{"compound": "RbNa2HoBr6", "space_group": "C2", "method": "HSE06", "remark": "4f levels left out", "calculated minimum direct band gap [eV]": 5.87, "calculated band gap including spin-orbit coupling [eV]": 5.67}
{"compound": "Cu3TaSe2S2", "space_group": "#35", "method": "r²SCAN", "E_form [eV/atom]": -0.66}